Calculated properties

Compound & Symmetry & Theory & Remark & Highest phonon wavenumber at q = 0 (without LO–TO splitting) [cm-1] & lab value \\
\hline
rhombohedral strontium tin fluoride (SrSnF$_6$) & R$\bar{3}$ & r2SCAN & without LO-TO splitting & 608 & - \\
rhombohedral gallium aluminum chromium oxide (GaAlCr$_2$O$_6$) & R3 & r2SCAN+U & without LO-TO splitting & 698 & - \\
BaCe2O4 & Pnma & r2SCAN+U & without LO-TO splitting & 537 & - \\
NaCl-type ScS & - & r2SCAN & without LO-TO splitting & 315 & - \\
monoclinic strontium iron fluoride (Sr$_2$FeF$_7$) & P2$_1$/c & r2SCAN+U & without LO-TO splitting & 490 & - \\
Rb2NbCl6 & I4/mmm & r2SCAN+rVV10 & has imaginary modes; without LO-TO splitting & 343 & - \\
triclinic vanadium oxide (VO$_2$) & P$\bar{1}$ & r2SCAN+U & without LO-TO splitting & 854 & VO2 (low-temperature phase, P21/c): highest zone-centre phonon 710 cm⁻¹ (infrared-active, E perpendicular to a_m, infrared spectroscopy) \\
tetragonal Sc$_4$GeSe$_3$ & I4/mmm & r2SCAN & without LO-TO splitting & 257 & - \\
LaHfSbO6 & P312 & r2SCAN & without LO-TO splitting & 660 & - \\
orthorhombic ruthenium antimonide (RuSb) & Pnma & r2SCAN & without LO-TO splitting & 236 & - \\
tetragonal SrLaMgNbO$_6$ & I$\bar{4}$ & r2SCAN & has imaginary modes; without LO-TO splitting & 783 & - \\
cubic hafnium antimonide (HfSb) & P2$_1$3 & r2SCAN & without LO-TO splitting & 194 & - \\
tetragonal Hg$_2$GeSiAs$_4$ & I$\bar{4}$ & r2SCAN+rVV10 & without LO-TO splitting & 373 & - \\
NiTi2O5 & Cmcm & r2SCAN+U & without LO-TO splitting & 790 & - \\
LaIr3 & R-3m & r2SCAN & has imaginary modes; without LO-TO splitting & 221 & - \\
Na2LiIrO4 & P2/m & r2SCAN & without LO-TO splitting & 694 & - \\